1. ZnO(10-10) (wurtzite, clean surface), surface O atom (bonded to 3 Zn, and to Sn of the adsorbate; 0.2 Å above the adsorbate-free surface's top heavy atom) beside the adsorbed product of the step Sn(NMe2)4 → Sn(NMe2)3* + NMe2*, surface coverage 0.75 nm⁻²: r2SCAN+rVV10 (remark: the product may have lower forms) d_min(O–Zn) 2.01 Å, largest bond length d(O–Zn) 2.20 Å, surface–adsorbate O–Sn bond length 2.09 Å